Crystal & Space group & Method & Modulus of rigidity [GPa] & E [GPa] \\
\hline
orthorhombic FeCo$_2$Sn$_3$ & Cmmm & GGA-PBEsol & 62 & 162 \\
orthorhombic Y$_2$Bi$_4$O$_8$Te & Cmmm & r2SCAN+rVV10 & 34 & 84 \\